Computed values

HSE06 predicts that Hf-site Sn adjacent to Hf-site Ti in monoclinic HfO2 (space group P2_1/c) (charge +1, spin 1/2, about C1 symmetry, nucleus: Sn with 7 O at 2.03 to 2.37 Å, part of the defect, 2.27 Å from the atom with the most spin) (remark: the isotropic part lacks core polarization) has a smallest-magnitude principal value of the ¹¹⁹Sn hyperfine tensor of 65.0 MHz, an intermediate-magnitude principal component of the tin-119 hyperfine interaction of 69.2 MHz and an A(¹¹⁹Sn) principal value (largest in magnitude) of 77.5 MHz.
HSE06 predicts that substitutional Al adjacent to substitutional Sn in cubic diamond (C) (charge 0, spin 1/2, about Cs symmetry, nucleus: Sn with 6 C at 1.95 to 2.42 Å and 1 Al at 2.32 Å, part of the defect, 2.13 Å from the atom with the most spin) (remark: the isotropic part lacks core polarization) has a smallest-magnitude principal value of the ¹¹⁹Sn hyperfine tensor of -304 MHz, an intermediate-magnitude principal component of the tin-119 hyperfine interaction of -312 MHz and an A(¹¹⁹Sn) principal value (largest in magnitude) of -402 MHz.
HSE06 gives Os on Sn's site in rutile SnO2 (space group P42/mnm) (charge +1, spin 3/2, about D2h symmetry, nucleus: Sn with 6 O at 2.05 to 2.12 Å, 3.72 Å from the atom with the most spin, mean of 4 alike) (remark: the isotropic part lacks core polarization) a smallest-magnitude principal value of the ¹¹⁹Sn hyperfine tensor of -13.1 MHz, an intermediate-magnitude principal component of the tin-119 hyperfine interaction of -13.1 MHz and an A(¹¹⁹Sn) principal value (largest in magnitude) of -18.2 MHz.
HSE06 gives Ga-site Mn adjacent to Ga-site Sn in GaN (charge +1, spin 2, about C1 symmetry, nucleus: Sn with 4 N at 2.02 to 2.05 Å, part of the defect, 3.27 Å from the atom with the most spin) (remark: the isotropic part lacks core polarization) a smallest-magnitude principal value of the ¹¹⁹Sn hyperfine tensor of -30.6 MHz, an intermediate-magnitude principal component of the tin-119 hyperfine interaction of -31.9 MHz and an A(¹¹⁹Sn) principal value (largest in magnitude) of -36.3 MHz.
HSE06 gives Pt on Si's site next to Sn on Si's site in diamond cubic Si (space group Fd-3m) (charge +1, spin 1/2, about Cs symmetry, nucleus: Sn with 3 Si at 2.55 to 2.56 Å and 1 Pt at 2.59 Å, part of the defect, 3.92 Å from the atom with the most spin) (remark: the isotropic part lacks core polarization) a smallest-magnitude principal value of the ¹¹⁹Sn hyperfine tensor of 93.5 MHz, an intermediate-magnitude principal component of the tin-119 hyperfine interaction of 108 MHz and an A(¹¹⁹Sn) principal value (largest in magnitude) of 114 MHz.